{"compound": "hexagonal CuLaP", "space_group": "P6₃/mmc", "system": "lattice fixed to that of LaRhP", "method": "r2SCAN", "average nearest-neighbor distance [Å]": 2.645, "average nearest-neighbor distance at the 3-coordinate Cu site [Å]": 2.378}